Calculations on LiMgPtSn (space group #216) with DFT (r2SCAN) yield a magnetic moment of 0.00 μB per atom.
Calculations on AgBS2 (space group #122) (carriers: both) with a thermal average over PBEsol's bands (fitted to HSE06's, with spin-orbit coupling) yield an electrons' conductivity mass on HSE06's bands of 0.370 mₑ and a holes' conductivity mass on HSE06's bands of 1.001 mₑ.
Calculations on AgCs3 (space group #189) with DFT (r2SCAN) yield a formation energy of 0.05 eV per atom.
With at 0 K, r2SCAN+D4, we obtain for SSe (space group #154) a largest clamped Pockels coefficient r of 10.33 pm/V, a largest clamped n³r of 127.7 pm/V and a clamped n³r over the permittivity along the field in the best direction of 22.89 pm/V.
Calculations on CoGa2GeNi2 (space group #38) (elements: Co and Ni) with DFT (r2SCAN) yield an energy of the cheapest swap of Co and Ni of 0.05 eV.
With AMSET (r2SCAN's bands fitted to HSE06's, with spin-orbit coupling), we obtain for B2O3-I a ratio of the best axis's peak power factor with electrons at 300 K by AMSET to the worst axis's at that doping of 2.5, a conductivity with 10¹⁹ electrons per cm³ at 300 K by AMSET of 11 S/cm and a mobility with 10¹⁹ electrons per cm³ at 300 K by AMSET of 7 cm²/(V s).
With r2SCAN+rVV10, we obtain for the (20-21) face of CuTe2 (space group #164) (remark: perhaps lowered by a distortion) a surface energy of 0.38 J/m².
Calculations on CrMgNa2O4 (space group #7) with r2SCAN+U yield a magnetic moment of 0.25 μB per atom.
Calculations on InS3Sm (space group #62) with HSE06+D3 yield a formation energy of -1.56 eV per atom.
With r2SCAN+rVV10, we obtain for BrCl2Ge (space group #62) (non-spin-polarized) a formation energy of -0.68 eV per atom.
Calculations on Al2CoFe7Si6 (space group #166) with DFT (r2SCAN) yield a computed band gap of 0.00 eV.
Calculations on MoP3Si (space group #164) with rev-vdW-DF2 yield a density of 4.03 g/cm³ and an energy above competing phases of 36 meV/atom.
Calculations on In3Se4 (space group #12) with r2SCAN+rVV10 yield a plasma frequency along a of 1.99 eV, a plasma frequency along b of 4.27 eV, a plasma frequency along c of 4.08 eV and a highest plasma frequency of any direction of 4.27 eV.
Calculations on Cr3SiV (space group #160) with DFT (r2SCAN) yield a volume of 12.4 Å³ per atom.
With the bands' velocities (r2SCAN, with PBEsol's spin-orbit correction), we obtain for AlHfPt2 (space group #194) (spin-orbit: if heavy) a plasma energy in r2SCAN of 3.96 eV.
With r2SCAN+U, we obtain for CeCu3O10Pb2PrSr2 (space group #8) a density of 7.30 g/cm³ and an energy above competing phases of 16 meV/atom.
With DFT (r2SCAN), we obtain for the (10-11) face of InPtSc (space group #189) a surface energy of 1.30 J/m².
With r2SCAN+rVV10, we obtain for N3ScZr2 (space group #194) a width of the hyperbolic range of photon energy of 0.00 eV, a chroma C* of 45, a lightness L* of 79, a redness a* of 1, a yellowness b* of 45 and a least plasma energy over polarisations of 4.39 eV.
With Boltzmann transport with scattering in proportion to the density of states (r2SCAN's bands fitted to HSE06's, with spin-orbit coupling), we obtain for CaSe2Sn (space group #141) (temperature: 300, bands: hse06, doping: 19) a Seebeck coefficient with 10¹⁹ electrons per cm³ at 300 K, with scattering in proportion to the density of states of -206 μV/K and a Seebeck coefficient with 10¹⁹ holes per cm³ at 300 K, with scattering in proportion to the density of states of 239 μV/K.
Calculations on YSn2 (space group Cmcm) with rev-vdW-DF2 yield a density of 6.95 g/cm³, an energy above competing phases of -16 meV/atom and a states at Fermi level of 0.44 per eV per atom.
With r2SCAN+rVV10, we obtain for Pb4Se5Sr (space group #139) a magnetic moment of 0.00 μB per atom.
Calculations on Li4C3 (space group C2/m) with r2SCAN+rVV10 yield a volume of 9.7 Å³ per atom.
Calculations on the (10-13) face of As3In2PtSr2 (space group #187) with DFT (r2SCAN) yield a surface energy of 0.75 J/m².
Calculations on the (110) surface of Sc3BiN (space group Pm-3m) with DFT (r2SCAN) yield a work function of 3.40 eV.
Calculations on As2Se3 (space group #166) with r2SCAN+rVV10 yield a density of 5.56 g/cm³, an energy above competing phases of 36 meV/atom and a cohesive energy of 2.95 eV/atom. Measurements on As2Se3 (amorphous) find a density of 4.55 g/cm³. Measurements on As2Se3 (phase not stated) find a cohesive energy of 2.93 eV per atom (heats of formation).
Calculations on CdCu2P8 (space group #14) (temperature: 300, carriers: holes, doping: 19) with strained cells' stresses (r2SCAN+rVV10) yield a longitudinal modulus, as AMSET was given it of 138 GPa.
Calculations on RuZn5 (space group I4/m) with DFT (PBEsol) yield a computed band gap of 0.00 eV.
Calculations on Cu3NaSe4Ti (space group #215) (temperature: 300, bands: hse06, carriers: electrons, doping: 19) with phonons at Γ and the response to a field (r2SCAN) yield a static permittivity, as AMSET was given it of 7.2 and a polar phonon's effective energy of 29 meV.
With HSE06, on the structure from r2SCAN+rVV10, of the electrons alone, at long wavelengths, we obtain for InSbTe3 (space group #160) a birefringence in HSE06 of 0.735 and a refractive index in HSE06 of 4.637.
Calculations on N3Ti4 (space group #139) with DFT (r2SCAN) yield a formation energy of -1.74 eV per atom.
Calculations on AgAuK2 (space group #63) with r2SCAN+rVV10 yield a density of 5.45 g/cm³, an energy above competing phases of 18 meV/atom, a cohesive energy of 2.33 eV/atom and a states at Fermi level of 0.20 per eV per atom.
With Boltzmann equation in r2SCAN+rVV10, we obtain for Ga6LiSi (space group #166) (temperature: 300) a mean lattice thermal conductivity at 300 K by the Boltzmann equation in r2SCAN of 3.23 W/(m K), a lattice thermal conductivity in its worst direction at 300 K by the Boltzmann equation in r2SCAN of 3.08 W/(m K), a ratio of the best direction's lattice thermal conductivity to the worst's at 300 K by the Boltzmann equation in r2SCAN of 1.14, a mean width of the phonons, as a share of their frequency, at 300 K by the Boltzmann equation in r2SCAN of 3.87 % and a share of the lattice thermal conductivity that is tunnelling between modes at 300 K by the Boltzmann equation in r2SCAN of 7.25 %.